First-principles data

Compound	Space group	Theory	Result
Ti2CrIr intermetallic	P4/mmm	DFT (r2SCAN)	density of states at the Fermi level with spin-orbit coupling 0.47 per eV per atom; cohesive energy per atom with spin-orbit coupling (SOC) 5.34 eV atom⁻¹
Nb3Ni3Rh2	Pmmm	DFT (r2SCAN)	imaginary part of the interband dielectric function at 3 eV 21; imaginary part of the interband dielectric function at 5 eV 11